DFT results

Within SCAN, La3B2C2N2 (C2/m) (remark: doubtful: it includes the strain energy of another functional's geometry) is found to have an energy of formation of -0.97 eV per atom.

Pd2CoNiGe2 (P-4m2) was studied in MACE-MPA-0 (machine-learned potential), where its volume equals 14.0 Å³ per atom.

Ni4Al5 (P-1) was studied in GGA-PBEsol, where its density of states within about 0.2 eV of the Fermi level equals 0.323 states/eV per atom.

Sn3Si2 (R3m) (ε_[11-20] = -0.8%, uniaxial) was studied in r2SCAN meta-GGA, where its mean transverse strain equals 0.225 %.